DFT results

* Cd6Te3S2Se [Cm]: HSE06 crystallographic density D_x 5.410 g/cm3, mean nearest-neighbor separation 2.642 Å, lattice constant a 7.673 Å, lattice constant b 13.27 Å, cell parameter along the c axis 7.239 Å, β (conventional cell) 90.01 °
* SnSc₂MgO₆ [R3, #146], at 8 GPa: MACE-MPA-0 (machine-learned potential) volume 11.3 Å3/atom
* Ta₆C₅ [C2/m, #12], -1% (001) biaxial strain: r2SCAN lattice constant a 5.391 Å, lattice constant b 9.349 Å, cell parameter along the c axis 5.470 Å, crystallographic density D_x 14.63 g/cm3, mean nearest-neighbor separation 2.150 Å, shortest C–neighbor distance in the first coordination shell 2.129 Å
* Ir₄LaSrGe₄ [Cmmm, #65]: vdW-DF-C09 D(E) averaged from about 0.2 eV below to about 0.2 eV above E_F 0.361 states/eV per atom
* Ca₄AsTe₂Cl [I4/mmm, #139]: r²SCAN50 calculated E_g 4.58 eV
* Co₄La₂B₂SiGe [Amm2, #38]: PET-OMat-S (machine-learned potential) shear sound speed (polycrystalline) 3.086 km/s, Θ_D (elastic) 412.2 K
* MoZnN₂ [P6₃/mmc, #194], +1% (0001) biaxial strain: PBEsol on HSE06 bands with spin–orbit coupling μ_n (directional avg., T = 300 K) 82.22 cm²/(V s), average electron mobility in the strained plane at 300 K 75.75 cm²/(V s), μ_n (300 K, normal to strain plane) 95.17 cm²/(V s), μ_h (300 K, directional average) 71.78 cm²/(V s), ⟨μ_h⟩ in the strained plane (300 K) 75.81 cm²/(V s), μ_h,⊥ (⊥ to strained plane, T = 300 K) 63.74 cm²/(V s)
* CaBa₃ [Cmmm, #65]: r²SCAN+SOC formation energy from the elements 0.03 eV atom⁻¹